Simulation summary

| Formula | Space group | Case | Theory | Result |
|---|---|---|---|---|
| ScCo₂(10-10) | P6₃/mmc, no. 194 | 4.1 Å thick film | DFT (PBEsol) | E_surf 2.15 J m-2 |
| LaSc₂In₃(101) | P4/mmm, no. 123 | 10.3 Å thick film | r2SCAN+SOC | electronic density of states near the Fermi level (within about 0.2 eV) 0.745 states/eV per atom |